{"compound": "clean Ru(0001) surface", "system": "N atom (in C6H18N3Si; bonded to 2 C and Si) of reacted SiH(NMe2)3 (split into C6H18N3Si (on Ru) and H (on Ru)), at a coverage of 0.99/nm²", "method": "r²SCAN ΔSCF on r²SCAN+rVV10 geometries", "remark": "not checked against measurements; other products may be lower", "initial-state part of the N 1s shift (relative to N bonded to 2 C and Si in gaseous SiH(NMe2)3, after adding the adsorbate-free surface's work function) [eV]": 1.57}
{"compound": "m-HfO₂(1̄11), clean surface", "system": "ligand transfer O* + SO2Cl2 → O-SO2Cl* + Cl*, which hands Cl to a top Hf atom (originally bonded to 6 O), lateral cell area of 1.31 nm²", "method": "rev-vdW-DF2//r²SCAN+rVV10", "remark": "not checked against measurements; the barrier may be largely the molecule's release from another site; the ligand ends on another atom", "reaction barrier with respect to the adsorbed reactant [eV]": 0.33, "ΔE_TS (relative to the separated reactants) [eV]": -0.41, "reverse barrier [eV]": 1.61, "largest cumulative energy rise between any state and a later one on the reaction pathway [eV]": 0.33}
{"compound": "H interstitial in amorphous In-Ga-O (In:Ga = 1:2)", "method": "HSE06 (relaxed in HSE06)", "remark": "a learned potential made the glass; not checked against measurements", "standard deviation over sites of the lowest single-hop barrier for proton transfer to another O, charge +1 [eV]": 0.35}
{"compound": "regular In-O bond near the a-Al₂O₃/a-In₃GaZn₂O₈ interface", "system": "1.7 Å into the amorphous In3GaZn2O8 from interface 1, total charge 0, reaction: In-O + H2 → In-H + H-O", "method": "HISS + transition-state theory with a kT/h prefactor", "remark": "one path at one site in one model; not checked against measurements", "common logarithm of the forward rate coefficient in s⁻¹, with zero-point correction, at 125 °C": 6.7, "common logarithm of the forward rate coefficient in s⁻¹, with zero-point correction, at 400 °C": 9.4}
{"compound": "transition state of the gas-phase reaction Hf(CH3)2Cp2 + Si(OH)(NH2)3 → Hf(OSi(NH2)3)(CH3)2Cp + CpH", "system": "singlet path; second reactant: a molecular model of a silanol on nitride; surface modeled: silicon nitride", "method": "ωB97X-D3(BJ)", "r(Hf–C) for the bond being broken [Å]": 2.69, "Hf-C Mayer bond order (breaking bond)": 0.61, "r(H–O) for the bond being broken [Å]": 1.25, "H-O Mayer bond order (breaking bond)": 0.35, "incipient Hf–O bond distance [Å]": 2.11, "Mayer bond order of the forming Hf-O bond": 0.58}
{"compound": "amorphous InGaZnO₄ cooled from the melt at 270 K/ps", "system": "In atom (neighbours O at 2.10, 2.13, 2.14, 2.15 and 2.17 Å; nearest metal In at 3.19 Å), melt-quench model no. 1, without defects", "method": "r2SCAN", "remark": "not checked against measurements; a learned potential made the glass", "In 1s XPS binding energy shift (initial-state approximation) referenced to the mean of all In sites in the defect-free film [eV]": -0.04}
{"compound": "aqueous cleavage of the Si-H bond of Si(SiH3)(PH2)(OH)-H (a cluster model of silicon with phosphorus) by HF2⁻", "system": "3 additional explicit H₂O, etchant at 1 mol L⁻¹, associative reaction path", "method": "PBE0-D3(BJ)/SMD//B3LYP-D4", "remark": "this method missed its lab check; the change with temperature is unreliable", "log10(k_Eyring/s⁻¹) per bond at 80 °C with 1 mol/L etchant": 3.0}
{"compound": "clean Cu(111) surface", "system": "C atom (bonded to H and 2 C, and to Cu of the surface; one of 4 alike) of intact adsorbed CpH, at a coverage of 1.14/nm²", "method": "r²SCAN on r²SCAN+rVV10 geometries", "Bader charge on C in the ground state [e]": -0.14, "net Bader charge of the core-ionized carbon atom, core-hole charge included [e]": -1.21, "ΔN_Bader of the adsorbate (core-hole state minus ground state, overestimates charge transfer)": 0.88, "spread of the C 1s initial-state shifts across like atoms (highest minus lowest) [eV]": 0.23}